Simulation summary

r²SCAN+rVV10 run on H-free amorphous silicon oxycarbide with 9 at.% C (Si42C10O64 model), reaction Si-C + HF → Si-F + H-C of one molecule with one Si-C bond, for one 2.05 Å bond picked to give a low-energy transition state, where C bonded to 4 Si (at 100°, 101° and 113° to the bond) is displaced from Si bonded to 2 O and 2 C (remark: this method missed its lab check on reaction energies; the glass is a bond-switching model) finished: reaction energy relative to the gas-phase molecule and the pristine glass (negative = exothermic) = -1.51 eV
r²SCAN+rVV10 run on polar Pca2₁ HfO2 containing Al on 12.5% of cation sites together with compensating O-site vacancies on 3.12% of O sites, (001) layer biaxially strained by +2%, one Hf28Al4O62 quasirandom cell, no configurational averaging (remark: a more distorted form of the stress-free polar phase is lower) finished: mean BEC of Al = 3.27 e, mean BEC of Hf = 5.10 e, mean BEC of O = -2.52 e
HSE06 run on in-plane V_Te–V_Te complex in freestanding single-layer GaTe (remark: such values missed their lab check) finished: charge-state transition level (1+/0) referenced to the VBM = 0.39 eV, charge-state transition level (1+/0) under the CBM = 1.79 eV, defect level ε(+1/0) with respect to the vacuum level = -5.34 eV, charge-state transition level (0/1-) referenced to the VBM = 1.35 eV, charge-state transition level (0/1-) under the CBM = 0.82 eV, defect level ε(0/-1) with respect to the vacuum level = -4.38 eV
HSE06 on r²SCAN geometries run on amorphous In-Zn oxide (In:Zn = 5:1), O atom (bonded to 4 In at 2.13 to 2.25 Å), defect-free, quenched sample 1 (remark: such values missed their lab check; a learned potential made the glass) finished: ¹⁷O quadrupole coupling C_Q (eQV_zz/h) = -1.48 MHz
transition-state theory on r²SCAN+rVV10 run on amorphous TiO2 with 4.1 OH per nm², reaction BuSH → SBu* + H* (by S-H scission; BuSH = butanethiol), 1.46 nm² cell, gas at 10 Pa (remark: this method missed its lab check on sticking probabilities; one patch of a glass that a learned potential made; the product can fall back, so it assumes a further step that takes 1 s; the product is barely a minimum; with estimated vibrations) finished: log10 of the net rate per site in s⁻¹ at 150 °C, ignoring competing reactions = -5.7, log10 of the net rate per site in s⁻¹ at 250 °C, ignoring competing reactions = -7.4, log10 of the net rate per site in s⁻¹ at 350 °C, ignoring competing reactions = -8.6, log10 of the net rate per site in s⁻¹ at 450 °C, ignoring competing reactions = -9.4
LAK on r²SCAN geometries run on amorphous phase of In-Ga-Zn-O with 1:1:2 cation stoichiometry, O atom (bonded to 4 Zn at 1.93 to 2.04 Å), defect-free quenched configuration #5 (remark: such values missed their lab check; a learned potential made the glass) finished: ¹⁷O quadrupole coupling C_Q (eQV_zz/h) = 1.54 MHz
transition-state theory on r²SCAN+rVV10 (no better than guessing on published processes) run on pair of bare Pt(111) and, as its reference, amorphous SiO2 with 4.1 OH/nm², initial uptake of MoCl5 after the inhibitor acetic acid (100 Pa; a layer with a one-molecule gap in each cell wherever it stays), at 10 Pa precursor (remark: this method missed its lab check on sticking probabilities; first steps on ideal surfaces, not a film's selectivity; one patch of a glass that a learned potential made; the limits are for a further step that takes 1 s or no time; the slab has a lower form; this approach missed its lab check on selectivity) finished: lower estimate of log10 of the relative uptake rate, Pt(111) vs. SiO2, at T = 250 °C = 3.8, upper estimate of log10 of the uptake rate on Pt(111) relative to SiO2 at 250 °C = 6.4
r2SCAN run on amorphous In-Ga-Zn oxide (In:Ga:Zn = 5:1:3), O atom (bonded to 2 In and 1 Ga; 3.41 Å from the defect) at interstitial H (charge +1; as a hydroxyl; nearest metals Zn at 2.2 Å, Ga at 2.4 Å, In at 2.5 Å, In at 2.8 Å and In at 2.9 Å) (remark: such values missed their lab check; a learned potential made the glass) finished: ¹⁷O quadrupole coupling C_Q (eQV_zz/h) = 4.82 MHz, ηQ = 0.19
r2SCAN run on molybdenum in Im-3m, compression ∥ [111], all other σij = 0 finished: transverse strain along [1-10] at 0.8% compressive strain = 0.3 %, transverse strain along [1-10] at 2% compressive strain = 0.7 %, transverse strain along [1-10] at 4% compressive strain = 1.3 %, transverse strain along [1-10] at 6% compressive strain = 2.0 %, transverse strain along [1-10] at 8% compressive strain = 2.7 %, transverse strain along [1-10] at 10% compressive strain = 3.5 %
r²SCAN ΔSCF run on ordered Hf0.5Zr0.5O2 in Pc, S_{O}, polar orthorhombic phase, Hf and Zr in alternate (001) planes, charge +2, on the O site with 2 Hf at 2.04 to 2.13 Å and 1 Zr at 2.17 Å, atom: S with 1 O at 1.70 Å, 2 Hf at 2.40 to 2.45 Å and 2 Zr at 2.55 to 3.07 Å, part of the defect (remark: such values missed their lab check, which had only other elements) finished: S 2p binding energy minus that of sulfur substituting for oxygen in charge state 0 = 3.14 eV, S 2p initial-state CLS vs. S_O (q = 0) = 2.97 eV, core-hole screening contribution to the S 2p binding-energy shift with respect to substitutional S_O with charge 0 = 0.17 eV
HSE06 run on F at an interstitial site in amorphous InGaZnO4 formed by cooling at 3 K/ps, site where it relaxes to a fluoride ion in the -1 charge state, F coordinated to two Zn (1.96, 2.02 Å) and one Ga (2.28 Å), Fermi level at the CBM, referenced to ½F2 (remark: a learned potential made the glass; not checked against measurements; one site in one model; includes a lasting rearrangement of the glass) finished: formation energy in charge state -1 = -2.62 eV
r²SCAN-D4//ωB97X-D3(BJ) run on gaseous Nb(NtBu)H2⁺, triplet, rearranged, cation of: (tert-butylimido)dihydridoniobium (remark: a ground state's spin is unsure) finished: S–T gap E_singlet − E_triplet (without ZPVE) = 0.06 eV